DFT results

Mg2AsI (P3m1, #156), neutral Mg vacancy (4-fold site), -0.75% biaxial epitaxial strain on (0001) (ordered-phase indexing), 36-atom simulation cell, elemental phases as reference
functional: PBEsol
E_f: 1.61 eV

InGa3Se2S2 (P3m1), neutral Ga-on-In antisite, 32-atom cell, from the pure elements
functional: vdW-DF2
remark: doubtful: it includes the strain energy of another functional's geometry
E_f: -0.63 eV

α-Ge3N4, neutral interstitial O atom, N-rich environment, 28 atoms per supercell
functional: PBEsol
remark: doubtful: it includes the strain energy of another functional's geometry
E_f: 1.09 eV

YTiSi (P4/nmm, #129), neutral Si vacancy, 24-atom supercell, referenced to the pure elements
functional: r2SCAN
remark: doubtful: it includes the strain energy of another functional's geometry
E_f: 3.45 eV

ZrTa2C3 (P-3m1, #164), neutral Zr vacancy, 24-atom supercell, referenced to the pure elements
functional: r2SCAN
E_f: 5.93 eV

orthorhombic PtSi, neutral Si vacancy, Si-rich environment, 32 atoms per supercell
functional: PBE
E_f: 0.70 eV

ordered Sn0.25Si0.25Ge0.5 (P-4m2, #115), neutral interstitial Si, 32-atom supercell, referenced to the pure elements
functional: PBEsol
E_f: 2.80 eV

NbWS3Se (P3m1), neutral W interstitial, 24-atom cell, from the pure elements
functional: PET-OMAD-S (machine-learned potential)
remark: doubtful: it includes the strain energy of another functional's geometry
E_f: 0.34 eV

rock-salt ZrC, neutral C vacancy, C-rich environment, 32 atoms per supercell
functional: PET-MAD-S 1.6 (machine-learned potential)
E_f: 1.00 eV

AlB2N2P (Cm, #8), neutral Al vacancy, 36-atom supercell, referenced to the pure elements
functional: MACE-MPA-0+D3(BJ) (machine-learned potential)
E_f: 3.78 eV

B2NP (R3m, #160), neutral interstitial H atom, 28-atom supercell, referenced to the pure elements
functional: PBE
remark: doubtful: it includes the strain energy of another functional's geometry
E_f: 1.23 eV

GeSiCSn (P3m1, #156), neutral Sn vacancy (site 2 of 3), 36-atom supercell, referenced to the pure elements
functional: PBEsol
E_f: -1.26 eV